Calculated properties

- AgInO3 (R3m): DFT (PBEsol) electronic density of states near the Fermi level (within about 0.2 eV) 0.293 states/eV per atom
- TaNbVSi6 (P2): DFT (PBE) electronic density of states near the Fermi level (within about 0.2 eV) 0.426 states/eV per atom
- ordered Ga1.5Al0.5NAs (Cm, monoclinic), in the Ga3AlN2P2 lattice: DFT (PBE) electronic density of states near the Fermi level (within about 0.2 eV) 0.048 states/eV per atom
- Sn2C3Si3 (Cm, monoclinic), [001] axis strained uniaxially by +1.5%: DFT-LDA electronic density of states near the Fermi level (within about 0.2 eV) 0.156 states/eV per atom, elastic strain energy 2.343 meV atom⁻¹, stress along the uniaxial loading direction (positive for tension) 2.870 GPa
- VAlO3 (R32): DFT (PBEsol) electronic density of states near the Fermi level (within about 0.2 eV) 0.496 states/eV per atom, spin polarisation in the vicinity of the Fermi level 99.99 %, highest spin magnetic moment among all atomic sites 1.458 μ_B
- BiIn2Br (Imm2, orthorhombic), +2.25% biaxial strain parallel to (001), zero out-of-plane strain: DFT (PBEsol) electronic density of states near the Fermi level (within about 0.2 eV) 0.340 states/eV per atom, average Fermi velocity 6.331 10⁵ m/s, elastic strain energy 8.947 meV atom⁻¹, average of the two in-plane principal stresses (tension taken as positive) 1.918 GPa
- Y2PTe2S (P-3m1, trigonal): DFT (PBEsol) electronic density of states near the Fermi level (within about 0.2 eV) 0.950 states/eV per atom
- NiCo2FeB2 (Cm, monoclinic): WC electronic density of states near the Fermi level (within about 0.2 eV) 1.054 states/eV per atom, spin polarisation in the vicinity of the Fermi level -44.76 %, highest spin magnetic moment among all atomic sites 1.828 μ_B
- AgCrSe2 (R-3m): revPBE (remark: doubtful) electronic density of states near the Fermi level (within about 0.2 eV) 0.095 states/eV per atom, spin polarisation in the vicinity of the Fermi level 91.08 %
- WNbMo2 (C2/m), on the lattice of TaNbMo2: revTPSS electronic density of states near the Fermi level (within about 0.2 eV) 0.440 states/eV per atom, average Fermi velocity 7.333 10⁵ m/s
- Fe2Co2Ni (I4mm), +3.6% shear strain between [110] and [001]: DFT (PBEsol) electronic density of states near the Fermi level (within about 0.2 eV) 1.256 states/eV per atom, spin polarisation in the vicinity of the Fermi level -73.14 %, highest spin magnetic moment among all atomic sites 2.550 μ_B, elastic strain energy 6.143 meV atom⁻¹, shear stress 5.055 GPa
- V6Cu2CO (P4/mmm), +3% biaxial strain in the (001) plane: revTPSS electronic density of states near the Fermi level (within about 0.2 eV) 1.032 states/eV per atom